Computed values

hexagonal Rh2Th (P63/mmc, No. 194) / HSE06 with spin–orbit coupling / intrinsic electron or hole concentration at room temperature: 4.5e+20 per cm³ / intrinsic electron or hole concentration at 600 K: 5.1e+20 per cm³ / intrinsic electron or hole concentration at 900 K: 6e+20 per cm³
triclinic Sr2Sn(Se4)(OH)6·6H2O (P-1, No. 2) / HSE06 with spin–orbit coupling / intrinsic electron or hole concentration at 900 K: 3.1e+16 per cm³
CaCdSn (P-62m) / HSE06 with spin–orbit coupling / intrinsic electron or hole concentration at room temperature: 1.2e+20 per cm³ / intrinsic electron or hole concentration at 600 K: 1.5e+20 per cm³ / intrinsic electron or hole concentration at 900 K: 1.9e+20 per cm³
orthorhombic Sc2GeS4 (Pnma, No. 62) / r2SCAN with spin–orbit coupling / intrinsic electron or hole concentration at 900 K: 3e+16 per cm³
1T'-MoTe2 / r2SCAN with spin–orbit coupling (remark: The undoped crystal's own electrons and holes change the coefficient by 10 μV/K or more up to 10²⁰ per cm³ at 300 K, up to 10²¹ at 600 K and up to 10²¹ at 900 K, and the second set's often at heavier doping and lower temperature too. Those values, of which some even have their sign reversed, hang on the overlap, and on giving electrons and holes the same relaxation time. r2SCAN can close a real gap. HSE06 gives these bands no gap) / intrinsic electron or hole concentration at room temperature: 1.5e+20 per cm³ / intrinsic electron or hole concentration at 600 K: 2.8e+20 per cm³ / intrinsic electron or hole concentration at 900 K: 4.5e+20 per cm³
cubic Na3Sb (Fm-3m, No. 225) / HSE06 with spin–orbit coupling / intrinsic electron or hole concentration at 600 K: 2.7e+15 per cm³ / intrinsic electron or hole concentration at 900 K: 1.6e+17 per cm³
triclinic GaS2 (P-1, No. 2) / r2SCAN with spin–orbit coupling (remark: The undoped crystal's own electrons and holes change the coefficient by 10 μV/K or more up to 10¹⁸ per cm³ at 900 K, and the second set's often at heavier doping and lower temperature too. Those values hang on the gap, and on giving electrons and holes the same relaxation time. r2SCAN usually makes a gap too narrow. HSE06 gives these bands a gap of 2.16 eV) / intrinsic electron or hole concentration at 900 K: 4.2e+16 per cm³
orthorhombic AlMnSi (Pnma, No. 62) / r2SCAN with spin–orbit coupling (remark: The undoped crystal's own electrons and holes change the coefficient by 10 μV/K or more up to 10¹⁸ per cm³ at 600 K and up to 10¹⁹ at 900 K, and the second set's often at heavier doping and lower temperature too. Those values, of which some even have their sign reversed, hang on the gap, and on giving electrons and holes the same relaxation time) / intrinsic electron or hole concentration at 600 K: 1.8e+17 per cm³ / intrinsic electron or hole concentration at 900 K: 5.4e+18 per cm³
orthorhombic NiTaP (Pnma, No. 62) / HSE06 with spin–orbit coupling / intrinsic electron or hole concentration at room temperature: 1.3e+20 per cm³ / intrinsic electron or hole concentration at 600 K: 2.1e+20 per cm³ / intrinsic electron or hole concentration at 900 K: 3.6e+20 per cm³
ZnSnAs2 (P-4m2) / HSE06 with spin–orbit coupling / intrinsic electron or hole concentration at room temperature: 2.5e+14 per cm³ / intrinsic electron or hole concentration at 600 K: 8.8e+16 per cm³ / intrinsic electron or hole concentration at 900 K: 1e+18 per cm³
triclinic SnCsSe3 (P-1, No. 2) / r2SCAN with spin–orbit coupling (remark: The undoped crystal's own electrons and holes change the coefficient by 10 μV/K or more up to 10¹⁸ per cm³ at 900 K, and the second set's often at heavier doping and lower temperature too. Those values hang on the gap, and on giving electrons and holes the same relaxation time. r2SCAN usually makes a gap too narrow. HSE06 gives these bands a gap of 1.89 eV) / intrinsic electron or hole concentration at 900 K: 5.1e+16 per cm³
tetragonal InCuGeSe4 (I-4, No. 82) / r2SCAN with spin–orbit coupling (remark: The undoped crystal's own electrons and holes change the coefficient by 10 μV/K or more up to 10¹⁸ per cm³ at 900 K, and the second set's often at heavier doping and lower temperature too. Those values hang on the gap, and on giving electrons and holes the same relaxation time. r2SCAN usually makes a gap too narrow. HSE06 gives these bands a gap of 1.64 eV) / intrinsic electron or hole concentration at 600 K: 1.5e+15 per cm³ / intrinsic electron or hole concentration at 900 K: 1.1e+17 per cm³
trigonal Ge3TeSe2 (P3m1, No. 156) / HSE06 with spin–orbit coupling / intrinsic electron or hole concentration at room temperature: 3.9e+14 per cm³ / intrinsic electron or hole concentration at 600 K: 2.2e+17 per cm³ / intrinsic electron or hole concentration at 900 K: 2.5e+18 per cm³
monoclinic In2Ag2SiS6 (Cc, No. 9) / r2SCAN with spin–orbit coupling / intrinsic electron or hole concentration at 900 K: 8.8e+15 per cm³
WGe2 (Pnma) / HSE06 with spin–orbit coupling / intrinsic electron or hole concentration at room temperature: 2.4e+20 per cm³ / intrinsic electron or hole concentration at 600 K: 2.8e+20 per cm³ / intrinsic electron or hole concentration at 900 K: 3.3e+20 per cm³
orthorhombic Ba3SiO (Pnma, No. 62) / r2SCAN with spin–orbit coupling (remark: The undoped crystal's own electrons and holes change the coefficient by 10 μV/K or more up to 10¹⁹ per cm³ at 600 K and up to 10²⁰ at 900 K, and the second set's often at heavier doping and lower temperature too. Those values, of which some even have their sign reversed, hang on the gap, and on giving electrons and holes the same relaxation time. r2SCAN usually makes a gap too narrow. HSE06 gives these bands a gap of 0.60 eV) / intrinsic electron or hole concentration at room temperature: 6.5e+15 per cm³ / intrinsic electron or hole concentration at 600 K: 1.3e+18 per cm³ / intrinsic electron or hole concentration at 900 K: 1.1e+19 per cm³
wurtzite GaP (P63mc) / r2SCAN with spin–orbit coupling / intrinsic electron or hole concentration at 900 K: 3.3e+15 per cm³
tetragonal LiSi2B (P42/nmc, No. 137) / HSE06 with spin–orbit coupling / intrinsic electron or hole concentration at 900 K: 4.9e+15 per cm³
monoclinic HgAgSbSe2 (P21/m, No. 11) / HSE06 with spin–orbit coupling / intrinsic electron or hole concentration at room temperature: 2e+16 per cm³ / intrinsic electron or hole concentration at 600 K: 1.9e+18 per cm³ / intrinsic electron or hole concentration at 900 K: 1.1e+19 per cm³
cubic Rh3ScC (Pm-3m, No. 221) / r2SCAN with spin–orbit coupling (remark: The undoped crystal's own electrons and holes change the coefficient by 10 μV/K or more up to 10²⁰ per cm³ at 300 K, up to 10²¹ at 600 K and up to 10²¹ at 900 K, and the second set's often at heavier doping and lower temperature too. Those values hang on the overlap, and on giving electrons and holes the same relaxation time. r2SCAN can close a real gap. HSE06 gives these bands no gap) / intrinsic electron or hole concentration at room temperature: 1.4e+20 per cm³ / intrinsic electron or hole concentration at 600 K: 2.8e+20 per cm³ / intrinsic electron or hole concentration at 900 K: 4.9e+20 per cm³
cubic Zn3N2 (Ia-3, No. 206) / r2SCAN with spin–orbit coupling (remark: The undoped crystal's own electrons and holes change the coefficient by 10 μV/K or more up to 10¹⁹ per cm³ at 300 K, up to 10²⁰ at 600 K and up to 10²⁰ at 900 K, and the second set's often at heavier doping and lower temperature too. Those values, of which some even have their sign reversed, hang on the gap, and on giving electrons and holes the same relaxation time. r2SCAN usually makes a gap too narrow. HSE06 gives these bands a gap of 0.93 eV) / intrinsic electron or hole concentration at room temperature: 2.8e+17 per cm³ / intrinsic electron or hole concentration at 600 K: 2.8e+18 per cm³ / intrinsic electron or hole concentration at 900 K: 8.9e+18 per cm³
rhombohedral Li2Si (R-3m, No. 166) / HSE06 with spin–orbit coupling / intrinsic electron or hole concentration at room temperature: 3.9e+21 per cm³ / intrinsic electron or hole concentration at 600 K: 4e+21 per cm³ / intrinsic electron or hole concentration at 900 K: 4e+21 per cm³
orthorhombic LaS2 (Pnma, No. 62) / r2SCAN with spin–orbit coupling (remark: The undoped crystal's own electrons and holes change the coefficient by 10 μV/K or more up to 10¹⁸ per cm³ at 900 K, and the second set's often at heavier doping and lower temperature too. Those values hang on the gap, and on giving electrons and holes the same relaxation time. r2SCAN usually makes a gap too narrow. HSE06 gives these bands a gap of 1.30 eV) / intrinsic electron or hole concentration at 600 K: 1e+16 per cm³ / intrinsic electron or hole concentration at 900 K: 3.5e+17 per cm³
SrB6 (Pm-3m) / r2SCAN with spin–orbit coupling (remark: The undoped crystal's own electrons and holes change the coefficient by 10 μV/K or more up to 10¹⁹ per cm³ at 300 K, up to 10²⁰ at 600 K and up to 10²⁰ at 900 K, and the second set's often at heavier doping and lower temperature too. Those values hang on the gap, and on giving electrons and holes the same relaxation time. r2SCAN usually makes a gap too narrow. HSE06 gives these bands a gap of 0.41 eV) / intrinsic electron or hole concentration at room temperature: 9.1e+18 per cm³ / intrinsic electron or hole concentration at 600 K: 3.1e+19 per cm³ / intrinsic electron or hole concentration at 900 K: 6.4e+19 per cm³
orthorhombic SrGeSe2 (Pmc21, No. 26) / r2SCAN with spin–orbit coupling (remark: The undoped crystal's own electrons and holes change the coefficient by 10 μV/K or more up to 10¹⁸ per cm³ at 900 K, and the second set's often at heavier doping and lower temperature too. Those values hang on the gap, and on giving electrons and holes the same relaxation time. r2SCAN usually makes a gap too narrow. HSE06 gives these bands a gap of 1.07 eV) / intrinsic electron or hole concentration at 600 K: 7.5e+15 per cm³ / intrinsic electron or hole concentration at 900 K: 2.9e+17 per cm³
Th3P4-type Hf3N4 / r2SCAN with spin–orbit coupling / intrinsic electron or hole concentration at 600 K: 3.5e+14 per cm³ / intrinsic electron or hole concentration at 900 K: 3.9e+16 per cm³
rhombohedral TbTlTe2 (R-3m, No. 166) / hybrid DFT (HSE06) / intrinsic electron or hole concentration at 600 K: 4.9e+15 per cm³ / intrinsic electron or hole concentration at 900 K: 1.9e+17 per cm³
Ba2ZnAs2 (Ibam) / HSE06 with spin–orbit coupling / intrinsic electron or hole concentration at 600 K: 2e+15 per cm³ / intrinsic electron or hole concentration at 900 K: 1.6e+17 per cm³
ThGeTe (I4/mmm) / r2SCAN with spin–orbit coupling (remark: The undoped crystal's own electrons and holes change the coefficient by 10 μV/K or more up to 10²⁰ per cm³ at 300 K, up to 10²¹ at 600 K and up to 10²¹ at 900 K, and the second set's often at heavier doping and lower temperature too. Those values, of which some even have their sign reversed, hang on the overlap, and on giving electrons and holes the same relaxation time. r2SCAN can close a real gap. HSE06 gives these bands no gap) / intrinsic electron or hole concentration at room temperature: 3.7e+20 per cm³ / intrinsic electron or hole concentration at 600 K: 4.6e+20 per cm³ / intrinsic electron or hole concentration at 900 K: 5.7e+20 per cm³
orthorhombic InLaTe2 (Amm2, No. 38) / HSE06 with spin–orbit coupling / intrinsic electron or hole concentration at room temperature: 3.8e+15 per cm³ / intrinsic electron or hole concentration at 600 K: 6.1e+17 per cm³ / intrinsic electron or hole concentration at 900 K: 4.7e+18 per cm³
monoclinic BiYSe3 (P21/m, No. 11) / r2SCAN with spin–orbit coupling (remark: The undoped crystal's own electrons and holes change the coefficient by 10 μV/K or more up to 10¹⁸ per cm³ at 900 K, and the second set's often at heavier doping and lower temperature too. Those values hang on the gap, and on giving electrons and holes the same relaxation time. r2SCAN usually makes a gap too narrow. HSE06 gives these bands a gap of 1.04 eV) / intrinsic electron or hole concentration at 600 K: 1.6e+16 per cm³ / intrinsic electron or hole concentration at 900 K: 5.6e+17 per cm³
HgBeSe2 (I-42d) / HSE06 with spin–orbit coupling / intrinsic electron or hole concentration at 900 K: 4.4e+14 per cm³